- reaction of W(CH<sub>3</sub>)<sub>6</sub> with N<sub>2</sub>H<sub>4</sub> to form W(NH<sub>2</sub>NH)(CH<sub>3</sub>)<sub>5</sub> and CH<sub>4</sub> in the gas phase: ωB97X-D3(BJ) first reactant's reacting W–C bond length 2.13 Å, W-C Mayer BO (reacting bond, reactant 1) 1.09, Hirshfeld charge of W in the first reactant 0.64 e, length of the reacting H–N bond in the second reactant 1.02 Å, MBO(H–N) for the reacting bond in the second reactant 0.99